DFT results

According to binary-encounter-Bethe (BEB) theory on Hartree-Fock orbitals with an ωB97M-V threshold, gaseous RuClBr3 (name: tribromochlororuthenium) (remark: not checked against measurements; Hartree-Fock's electronic state may differ from DFT's) has a total electron-impact ionization cross section at 10 eV of 0.174 Å², a total electron-impact ionization cross section at 12 eV of 0.831 Å², a total electron-impact ionization cross section at 15 eV of 3.16 Å², a total electron-impact ionization cross section at 20 eV of 7.82 Å², a total electron-impact ionization cross section at 30 eV of 13.6 Å² and a total electron-impact ionization cross section at 50 eV of 18.0 Å².
At the PBE0-D3(BJ)//ωB97X-D3(BJ) level, the gas-phase ion-pair formation e⁻ + BHMeCl → BHCl⁺ + CH3⁻ + e⁻ (remark: not checked against measurements) shows a thermochemical threshold energy at 0 K of 12.19 eV.